DFT results

r²SCAN predicts that Ba2Zn2As2O [I4/mmm] has a formation energy of -1.10 eV/atom.
PET-OMAD-S (machine-learned potential) predicts that ordered Ga0.75Al0.25P0.25Sb0.75 [Pmm2] has a formation energy of -0.17 eV/atom.
HSE predicts that SrZnOTe [P6_3mc] has a formation energy of -1.74 eV/atom.
GGA-PBEsol predicts that Cu2PbGe3As6 [P1] has a formation energy of 0.04 eV/atom.